Formula & Symmetry & Case & Theory & Result \\
\hline
tungsten carbide & P$\bar{6}$m2, No. 187 & WC structure, sheared on (0001) along [1$\bar{1}$00] with a constant superimposed hydrostatic tensile stress of 2 GPa, otherwise relaxed, stress and strain measured from the prestressed state & DFT-r2SCAN & true (Cauchy) shear stress when sheared by 15.5% 35.7 GPa; true (Cauchy) shear stress when sheared by 17.5% 34.8 GPa; true (Cauchy) shear stress when sheared by 21% 31.3 GPa \\
hafnium carbide & Fm$\bar{3}$m, No. 225 & under (001)[110] shear, all other stress components relaxed & RPBE & true (Cauchy) shear stress when sheared by 1.4% 2.35 GPa; true (Cauchy) shear stress when sheared by 3.5% 5.87 GPa; true (Cauchy) shear stress when sheared by 7% 11.5 GPa; true (Cauchy) shear stress when sheared by 10.5% 16.8 GPa; true (Cauchy) shear stress when sheared by 14% 21.4 GPa; true (Cauchy) shear stress when sheared by 17.5% 25.2 GPa \\